DFT results

HfZr2O6 (hafnium zirconium oxide) (space group P-3m1) by RPBE -> electron effective mass 0.92 m_0
SrCaSn2O6 (space group Fm-3m) by r2SCAN -> electron effective mass 0.23 m_0
B2NP (space group P3m1) by r2SCAN -> electron effective mass 0.41 m_0
ordered Ge0.5Si0.5C (space group P-6m2), -1% uniaxial strain along [0001] by PBE+D3(BJ) -> electron effective mass 0.38 m_0
antiperovskite Ca3NBi (space group Pm-3m) by LDA (remark: doubtful: the gap is so narrow that the bands may be inverted) -> electron effective mass 0.11 m_0
Mg2CdO3 (magnesium cadmium oxide) (space group C2/m), +0.75% biaxial strain in the (100) plane by PBEsol -> electron effective mass 0.26 m_0
Pb3ZrSn2O9 (lead zirconium tin oxide) (space group P4/mmm) by PBEsol -> electron effective mass 0.34 m_0
YIn5N6 (yttrium indium nitride) (space group P-3m1) by rSCAN -> electron effective mass 0.12 m_0
ordered ZrGe0.5Si0.5O4 (space group I-4), -2% biaxial strain in the (100) plane by PBE (remark: doubtful) -> electron effective mass 1.64 m_0
ordered Cd0.75Zn0.25Te (space group Pm) by r2SCAN -> electron effective mass 0.10 m_0
hemimorphite (H2Zn2SiO5) by r2SCAN -> electron effective mass 0.42 m_0
Ga2InN3 (gallium indium nitride) (space group R3), +1.6% uniaxial strain along [0001], other dimensions held by mBJ -> electron effective mass 0.18 m_0
ZrPtS2Se2, sheet, +1.5% uniaxial strain along a shortest lattice vector by r2SCAN -> electron effective mass 0.40 m_0
Cs2NaAlCl6 (cesium sodium aluminum chloride) (space group Fm-3m), -3% biaxial strain in the (001) plane by GLLB-SC -> electron effective mass 0.52 m_0
vacancy-ordered double perovskite Cs2TiCl6 by WC -> electron effective mass 2.43 m_0
ordered Cd0.25Mg0.5Zn0.25S0.75Se0.25 (space group Cm), +2.4% biaxial strain in the (001) plane, other dimensions held by PBEsol+D3(BJ) -> electron effective mass 0.18 m_0